compound & symmetry & system & functional & result \\
\hline
ZrGeTe & P4/nmm & (001) facet, top layer Te, then Zr & r2SCAN & energy per unit area to cleave the crystal 8.9 meV/Å²; isotropic part of the surface stress tensor (positive for tension) 0.2 N/m \\
SbS$_2$ & C2/m & (001) facet, top layer Sb, then S & r2SCAN+rVV10 & energy per unit area to cleave the crystal 32.7 meV/Å²; isotropic part of the surface stress tensor (positive for tension) 0.1 N/m \\
Bi$_2$O$_2$(TeO$_3$) & Aem2 & (100) facet, top layer 2 O, then Bi & r2SCAN+rVV10 & energy per unit area to cleave the crystal 39.7 meV/Å²; isotropic part of the surface stress tensor (positive for tension) -0.2 N/m \\
ordered Sn$_{0.5}$Ge$_{0.5}$Te & Pnma & (001) facet, top layer Ge, then Te & r2SCAN+rVV10 & energy per unit area to cleave the crystal 15.3 meV/Å²; isotropic part of the surface stress tensor (positive for tension) 0.1 N/m \\
Bi6SiTe10 & R-3m & (0001) surface, ending in Te over Bi, Te, Bi, Te, Te, Bi, Te and Si & r2SCAN+rVV10 & energy per unit area to cleave the crystal 19.6 meV/Å²; isotropic part of the surface stress tensor (positive for tension) 0.2 N/m \\
Nb$_3$SiTe$_6$ & Pnma & (010) facet, top layer 3 Te, then Nb$_3$Si & r2SCAN+rVV10 & energy per unit area to cleave the crystal 23.8 meV/Å²; isotropic part of the surface stress tensor (positive for tension) 0.1 N/m \\
CrPSe$_3$ & P2$_1$/m & (001) facet, top layer PSe, then 2 Se & r2SCAN+rVV10 & energy per unit area to cleave the crystal 19.3 meV/Å²; isotropic part of the surface stress tensor (positive for tension) 0.0 N/m \\
Th(C$_2$O$_4$)$_2$·2H$_2$O & C2/c & (100) facet, top layer H, then H, half a plane of O and O & r2SCAN+rVV10 & energy per unit area to cleave the crystal 33.2 meV/Å²; isotropic part of the surface stress tensor (positive for tension) 0.2 N/m \\
lanthanum cobalt carbide (La$_2$CoC) & Immm & (001) facet, top layer La, then CoC & r2SCAN+rVV10 & energy per unit area to cleave the crystal 75.5 meV/Å²; isotropic part of the surface stress tensor (positive for tension) 0.4 N/m \\
mackinawite (FeS) & P4/nmm & (001) surface, ending in S over 2 Fe & r2SCAN+rVV10 & energy per unit area to cleave the crystal 22.9 meV/Å²; isotropic part of the surface stress tensor (positive for tension) 0.2 N/m \\
CrSnSe3 & P21/m & (001) surface, ending in Se over Se and Sn & r2SCAN+rVV10 & energy per unit area to cleave the crystal 19.7 meV/Å²; isotropic part of the surface stress tensor (positive for tension) 0.1 N/m \\
V$_2$Te$_2$O$_7$F$_2$ & P$\bar{1}$ & (010) facet, top layer O, then F & r2SCAN+U+rVV10 & energy per unit area to cleave the crystal 41.6 meV/Å²; E$_{SS}$ − E$_V$ (filled surface states) 0.24 eV; isotropic part of the surface stress tensor (positive for tension) -0.1 N/m \\